Calculated properties

Within r2SCAN, an interstitial H atom (H$_{i}$) in 4H-silicon carbide (4H polytype, charge +1, Cs symmetry, local vibrational mode: the 3rd highest of 3, mostly of atoms other than the defect's H, in a phonon gap) (remark: its lab check passed, but had no case like this) is found to have a harmonic wavenumber of 682 cm-1 and a harmonic wavenumber (¹³C in place of ¹²C at a C 1.11 Å from the defect's H) of 666 cm-1.
The band of the symmetric Si-C stretch of CH3 bonded to Si (one mode per cell) at the reacting site after the step Si-H* + SiMe3(NMe2) → Si-SiMe3* + HNMe2 on hydrogen-terminated silicon (100)-(2×1) with one hydrogen atom at each end of every dimer (1.2 nm² supercell) was studied in r2SCAN+rVV10 (remark: the product may have lower forms), where its harmonic wavenumber equals 626 cm-1 and its harmonic wavenumber with D in place of H equals 561 cm-1.
The band of the C-H stretch of CH3 bonded to N (the highest in wavenumber of 3 such; one mode per cell) at the reacting site after the step SiMe3(NMe2) → SiMe3* + NMe2* on clean α-Al$_{2}$O$_{3}$(0001) surface (1.4 nm² supercell) was studied in r2SCAN+rVV10 (remark: such values missed their lab check in r2SCAN+rVV10; the product may have lower forms), where its harmonic wavenumber equals 3051 cm-1, its anharmonic wavenumber (Morse estimate) equals 2921 cm-1 and its harmonic wavenumber with D in place of H equals 2254 cm-1.
Within ωB97X-D3(BJ), gaseous BiCl3⁻ (doublet, anion of: bismuth trichloride) is found to have a harmonic wavenumber (mode 1 of 6 in ascending order) of 27 cm-1, a harmonic wavenumber (mode 2 of 6 in ascending order) of 45 cm-1, a harmonic wavenumber (mode 3 of 6 in ascending order) of 83 cm-1, a harmonic wavenumber (mode 4 of 6 in ascending order) of 208 cm-1, a harmonic wavenumber (mode 5 of 6 in ascending order) of 245 cm-1 and a harmonic wavenumber (mode 6 of 6 in ascending order) of 308 cm-1.
Within r2SCAN+rVV10, a gain peak (mostly the C-H stretch of CH bonded to two C and Ru; the lower in wavenumber of 2 such) in the infrared difference spectrum (after less before, reacting groups only, field normal to the surface, 20 cm-1 line width) of the step O-H* + Ru(EtCp)(dmpd) → O-Ru(EtCp)* + Hdmpd (dmpd = 2,4-dimethylpentadienyl) on SiO$_{2}$(101) (α-cristobalite, 4.9 single silanols/nm²) (1.6 nm² supercell) (remark: such values missed their lab check in r2SCAN+rVV10; the product may have lower forms) is found to have a harmonic wavenumber of 3194 cm-1.
Within RPBE at r2SCAN's lattice, P on Si's site next to interstitial H in beta-Si3N4 (P63/m) (charge -2, C1 symmetry, local vibrational mode: the 2nd highest of 2, a bend or wag of H across its bond to N) is found to have a harmonic wavenumber of 1194 cm-1.
A complex of a Hf-site vacancy and an interstitial H atom (V$_{Hf}$–H$_{i}$) in monoclinic hafnium oxide (P2$_{1}$/c) (charge -1, at a 3-fold site of O, C1 symmetry, local vibrational mode: the 3rd highest of 3, shared by the defect's O and H) was studied in HSE06 at r2SCAN's lattice (remark: its lab check passed, but had no case like this; the structure may be metastable in r2SCAN; the structure changed as it relaxed), where its harmonic wavenumber equals 905 cm-1.
Within RPBE at r2SCAN's lattice, a complex of Mg-site B and Mg-site B (BMg–BMg) in MgO (magnesium oxide) (charge 0, C2 symmetry, local vibrational mode: the 2nd highest of 6, shared by the defect's B and B) (remark: its lab check passed, but had no case like this; the structure may be metastable in r2SCAN) is found to have a harmonic wavenumber of 880 cm-1.
The band of the Si-O stretch of OH bonded to Si (mixed with the motion of the slab's own bonds; the higher in wavenumber of 2 such; 3 modes per cell) on a-Si$_{2}$N$_{2}$O with 1.7 NH$_{2}$, 3.4 OH and 3.4 NH surface sites per nm² (1.2 nm² supercell) was studied in r2SCAN+rVV10 (remark: such values missed their lab check in r2SCAN+rVV10; one small patch, and a learned potential made the glass), where its harmonic wavenumber (intensity-weighted mean) equals 958 cm-1.
gaseous PtBr2⁻ (doublet, anion of: platinum dibromide) was studied in ωB97X-D3(BJ), where its harmonic wavenumber (mode 1 of 4 in ascending order) equals 46 cm-1, its harmonic wavenumber (mode 2 of 4 in ascending order) equals 63 cm-1, its harmonic wavenumber (mode 3 of 4 in ascending order) equals 199 cm-1 and its harmonic wavenumber (mode 4 of 4 in ascending order) equals 254 cm-1.
Within PBEsol at r2SCAN's lattice, a complex of O-site C and Zr-site Ti (CO–TiZr) in baddeleyite (zirconia) (charge +2, at a 3-fold site of O, C1 symmetry, local vibrational mode: the only one) (remark: its lab check passed, but had no case like this) is found to have a harmonic wavenumber of 897 cm-1.
gaseous POCl2⁺ (singlet, cation of: dichlorooxophosphorus) was studied in ωB97X-D3(BJ), where its harmonic wavenumber (mode 1 of 6 in ascending order) equals 235 cm-1, its harmonic wavenumber (mode 2 of 6 in ascending order) equals 323 cm-1, its harmonic wavenumber (mode 3 of 6 in ascending order) equals 329 cm-1, its harmonic wavenumber (mode 4 of 6 in ascending order) equals 576 cm-1, its harmonic wavenumber (mode 5 of 6 in ascending order) equals 752 cm-1 and its harmonic wavenumber (mode 6 of 6 in ascending order) equals 1434 cm-1.